Computed values

1. SrF2, (110) film, about 8 Å thick: DFT-PBEsol a 4.071 Å, length of lattice vector b 5.758 Å, mean NN distance 2.414 Å, distance between the outermost atomic planes 6.074 Å